Formula, Space group, System, Functional, Remark, Effective mass of electrons [mₑ], experiment
C10H14MgN4O8, "P-1, triclinic", at 3 GPa, OFR2, doubtful, 2.03, -
wurtzite zinc telluride, -, "+3% biaxial strain in the (11-20) plane, other dimensions held", AM05, -, 0.07, "unstrained ZnTe (cubic (Td), F-43m): electron mass 0.12 m_e (single crystal)"